Calculated properties

r2SCAN run on ZrMnGa2 (P4/mmm) finished: density of states at the Fermi energy = 0.40 per eV per atom